DFT results

| formula | symmetry | case | method | remark | result |
|---|---|---|---|---|---|
| reaction of [Ba(H₂O)₉]²⁺ with NO₃⁻ in water to give [Ba(NO₃)(H₂O)₈]⁺ and H₂O | - | ligand, in any protonation state: nitrate | r²SCAN-D4/SMD//B3LYP-D4 with no outer waters | the same calculation in ωB97M-V/SMD missed its lab check; the method's mean absolute error on like measurements is 8.8 log units | binding constant expressed as log10 K at 25 °C 0.1 |
| Sn substituting for Si at the (112)[1-10] symmetric tilt grain boundary in C11b MoSi2 | - | 1.22 solute atoms per nm² | PBEsol + Landauer transport | the same calculation in r2SCAN missed its lab check on pure metals' clean boundaries; may not be converged; sensitive to the cell, as the crystal has few channels | change in specific resistance relative to the clean grain boundary -4.1 fΩ m²; specific resistance (resistance × area) 9.62 fΩ m²; average probability of electron reflection 58.1 %; areal Landauer conductance 0.06042 ×10¹⁵ S/m² |
| α-cristobalite SiO2(101) with 4.9 single silanols per nm² | - | surface O atom (bonded to Si, and to W of the adsorbate; 0.4 Å below the adsorbate-free surface's top heavy atom) beside the adsorbed product of the step O-H* + W(NtBu)2(NMe2)2 → O-W(NtBu)2(NMe2)* + HNMe2, coverage 0.61 per nm² | PBEsol ΔSCF on r²SCAN+rVV10 geometries | its lab check passed, but had no case like this; the product may have lower forms | O 1s XPS binding energy referred to the vacuum level of the surface before adsorption and calibrated to a single measured peak 536.96 eV; O 1s CLS relative to the substrate component -0.98 eV |
| NbOI₂-structured monolayer NbOBr₂ | - | biaxial strain ε = +1%, relaxation started from a polar configuration | r²SCAN+rVV10 | not checked against measurements | 2D stress along the metal-oxygen chain axis (positive if tensile) 1.11 N/m; 2D stress along the halogen-bridged axis (positive if tensile) 0.76 N/m |
| GaN | - | Na substituting for Ga (Na_Ga), charge +1, spin 3/2, about C3v symmetry, nucleus: Ga with 4 N at 1.91 to 1.96 Å, 3.35 Å from the atom with the most spin, mean of 3 alike | DD-PBE0 on HSE06 geometries | - | nuclear quadrupole coupling constant (NQCC) of gallium-69 -9.95 MHz; ∫(ρ↑ − ρ↓) dV over the atom's Voronoi cell -0.003 electrons |
| amorphous In-Zn-O with In:Zn = 5:1 | - | O atom (bonded to 2 In and 2 Zn; 3.46 Å from the defect) at interstitial H (charge +1; as a hydroxyl; nearest metals In at 2.6 Å, In at 2.7 Å, In at 2.7 Å, In at 2.8 Å and In at 3.0 Å) | r²SCAN | not checked against measurements; a learned potential made the glass; without the cell's charged background, about 0.2 eV higher per unit of positive charge; with the core hole its sign may differ | initial-state O 1s core-level binding energy shift relative to the O average in the defect-free film 0.45 eV; initial-state O 1s core-level binding energy shift relative to the same atom in the defect-free structure 0.24 eV |
| amorphous Al₂O₃ surface bearing 7.2 OH groups per nm² | - | bis(tert-butylimido)bis(dimethylamido)molybdenum adsorbed on a full inhibitor layer of (dimethylamino)trimethylsilane (bound by SiMe3(NMe2) + H* → SiC3H9* + C2H7N; 2.7 per nm²), less one molecule per cell,, lateral cell area: 1.11 nm² | r²SCAN+rVV10 | crowded by its periodic images; one patch of a glass that a learned potential made; the slab has a lower form | shortest distance from the molecule's N to the surface's H 2.07 Å; h(Mo) of the precursor above the uppermost heavy atom of the unperturbed layer 0.8 Å; net QTAIM (Bader) charge of the adsorbed species 0.03 e |
| amorphous InGaZnO4 | - | O atom (neighbours Zn at 1.91 Å (which has 4 O), Zn at 1.96 Å (5 O), Zn at 1.99 Å (5 O), Zn at 2.07 Å (4 O)), defect-free, quenched sample 6 | r²SCAN ΔSCF | not checked against measurements; a learned potential made the glass | XPS chemical shift ΔE_b of the O 1s level relative to its mean in the defect-free film 0.05 eV |
| V_O near the a-SiO₂/a-InGaZnO₄ interface | - | d = 4.1 Å from interface 1 into a-SiO₂, local coordination 2 × Si | TASK | one site in one model; not converged with the cell's size; the same calculation in HSE06 missed its lab check | (+2/0) charge transition level above the VBM of amorphous InGaZnO₄ 2.17 eV |
| otherwise H-terminated Si(001)-2×1 | - | band of the antisymmetric deformation of GeH3 bonded to Si (one mode per cell) at the reacting site after the step Ge2H6(g) → GeH3* + GeH3* (at neighbouring atoms of two dimers in one row (bare Si and bare Ge)), lateral cell size 2.4 nm² | rev-vdW-DF2 | the product may have lower forms | harmonic frequency 852 cm⁻¹ |
| (Gd,Ta)-codoped HfO₂ in the non-polar Pbcn phase, with Gd on 6.25% and Ta on 6.25% of cation sites | - | zero pressure, one Hf₂₈Gd₂Ta₂O₆₄ SQS | PBEsol | not checked against measurements | energy above the polar orthorhombic phase (Pca2_1) 58.3 meV per formula unit |
| NaTl-type LiZn | Fd-3m | (001) top surface, current in that plane and perpendicular to [110], single crystal with fully diffuse surfaces | r²SCAN + a Boltzmann size-effect model | not checked against measurements; its bulk resistivity comes from a calculation that missed its lab check | thin-film resistivity at 295 K and 5 nm thickness 15.8 μΩ·cm; thin-film resistivity at 295 K and 10 nm thickness 11.7 μΩ·cm; thin-film resistivity at 295 K and 20 nm thickness 9.40 μΩ·cm |
| free-standing 2H-MoS₂ monolayer with S at the Mo site | - | - | HSE06 | such values missed their lab check | transition level ε(+/0) measured from the VBM 0.28 eV; donor ionization energy (+/0) 1.94 eV; ε(+1/0) vs. vacuum -6.10 eV; acceptor ionization energy (0/−) 1.55 eV; transition level ε(0/−) measured down from the CBM 0.67 eV; ε(0/-1) vs. vacuum -4.82 eV |
| gas-phase dissociation Mg(NH2)(NEtMe) → Mg(NH2) + NEtMe | - | - | CCSD(T)//ωB97X-D3(BJ) | not checked against measurements | energy required to break the bond at T = 0 K 3.07 eV |
| amorphous oxide with a metal composition of In:Ga:Zn = 1:1:4 | - | O atom (bonded to 1 In and 3 Zn; 2.80 Å from the defect) at an O vacancy holding one H (charge +1; as H on metal; the missing O was bonded to 1 In and 3 Zn; nearest metals Zn at 1.7 Å, Zn at 1.9 Å, In at 2.2 Å, Zn at 2.5 Å and Ga at 3.6 Å) | r²SCAN | not checked against measurements; a learned potential made the glass; without the cell's charged background, about 0.2 eV higher per unit of positive charge; with the core hole its sign may differ | initial-state O 1s core-level binding energy shift relative to the O average in the defect-free film 0.55 eV; initial-state O 1s core-level binding energy shift relative to the same atom in the defect-free structure 0.49 eV |
| wurtzite ZnO with Mg on 16.7% of the cation sites | - | (0001) film at -3% biaxial strain, one quasi-random Zn40Mg8O48 cell, single domain | r²SCAN+rVV10 | not checked against measurements | stiffness tensor element c11 216 GPa; stiffness tensor element c12 139 GPa; stiffness tensor element c13 126 GPa; stiffness tensor element c33 279 GPa; stiffness tensor element c44 31 GPa |
| rock-salt Al₀.₇₅Sc₀.₂₅N with 18.8% of the cations replaced by Be and 6.25% of the N atoms removed for charge neutrality | - | zero pressure, one Al₂₇Sc₁₂Be₉N₄₅ SQS | HSE06 on r²SCAN+rVV10 geometries | the same calculation in r2SCAN+rVV10 missed its lab check | relative energy (wurtzite phase = 0) 123.1 meV per formula unit |
| the reaction 5/2 Mo3Si(s) + Si2H6(g) → 3/2 Mo5Si3(s) + 3 H2(g) | - | - | r²SCAN+rVV10//rev-vdW-DF2 | not checked against measurements | E_elec(products) − E_elec(reactants) -2.01 eV; reaction free energy at 200 °C with each gas at 1 bar -3.03 eV; reaction free energy at 300 °C with each gas at 1 bar -3.21 eV; reaction free energy at 400 °C with each gas at 1 bar -3.41 eV |
| amorphous oxide with a metal composition of In:Ga:Zn = 2:1:1 | - | Zn atom (neighbours O at 1.89, 1.94 and 1.98 Å; H at 1.67 Å; nearest metal Zn at 2.99 Å; 1.67 Å from the defect) at an O vacancy holding one H (charge -1; as H on metal; the missing O was bonded to 3 In and 1 Zn; nearest metals Zn at 1.8 Å, In at 2.2 Å, In at 2.7 Å, In at 2.8 Å and In at 3.4 Å) | r²SCAN | not checked against measurements; a learned potential made the glass; it may ionize in a larger cell; metals trap two of the electrons, and in HSE06 such forms are almost never as stable as charge +1; without the cell's charged background, about 0.2 eV higher per unit of positive charge; with the core hole its sign may differ | initial-state Zn 1s core-level binding energy shift relative to the Zn average in the defect-free film 0.80 eV; initial-state Zn 1s core-level binding energy shift relative to the same atom in the defect-free structure 1.00 eV |
| SiH₂CH₃* → CH₃* + SiH₂* step on ruthenium/silicon-terminated CsCl-type RuSi(110) | - | - | r²SCAN+rVV10//rev-vdW-DF2 | the same calculation in rev-vdW-DF2 missed its lab check | activation barrier relative to the adsorbed reactant 1.30 eV |
| gaseous MgH2 | - | name: magnesium dihydride | r²SCAN-D4//ωB97X-D3(BJ) | not checked against measurements; the ion is at best metastable | adiabatic electron affinity E_ea 0.27 eV; negative-ion vertical detachment energy 0.74 eV |
| 4H-SiC | P6₃mc | Mn substituting for Si (Mn_Si), k configuration on the Si sublattice, M(q = 0) = 3 μ_B, M(q = -1) = 4 μ_B | DD-r²SCAN | such values missed their lab check | free-to-bound emission linewidth at 0 K (electron capture in charge state 0) 0.42 eV; FWHM at 0 K of the luminescence from hole capture by a centre of charge -1 0.37 eV |
| AlN(0001) with 0.75 ML NH₂ and 0.25 ML NH₃ on the top-layer Al sites | - | etch step *Al + *NH2 + HCl(g) → *Al-Cl + NH3(g) (HCl turning NH2 into NH3), periodic slab with a lateral area of 1.00 nm² | RPBE//r²SCAN+rVV10 | not checked against measurements; a higher saddle may lie on the way; a lower path may exist; the polar slab has an unscreened field; the saddle covers only a later part of the step; the saddle may be that of another motion | energy barrier measured from the path's initial state 1.14 eV; energy of the transition state with respect to the infinitely separated reactants 0.68 eV |
| wurtzite-type AlN with indium substituted on 25% of the cation sites | - | zero stress, one Al₃₆In₁₂N₄₈ special quasirandom structure (SQS), single-domain | r²SCAN | not checked against measurements | e33 1.30 C/m²; e31 -0.58 C/m²; e15 -0.35 C/m²; e31,f piezoelectric coefficient of a substrate-clamped film -0.97 C/m² |